{"compound": "Rh(CH3C(O)CHC(CH2)O)(acac) adsorbed on Rh(111) precovered with 2.5 I per nm²", "system": "1.57 nm² cell, acac: acetylacetonate", "method": "rev-vdW-DF2", "shortest adsorbate-surface Rh-Rh bond length [Å]": 2.65, "smallest bond length between C of the adsorbate and Rh of the surface [Å]": 2.14, "smallest bond length between O of the adsorbate and Rh of the surface [Å]": 2.23, "maximum C-C bond length within the adsorbate [Å]": 1.51, "d_max(Rh-O) within the adsorbate [Å]": 2.04, "d_max(C-O) within the adsorbate [Å]": 1.36}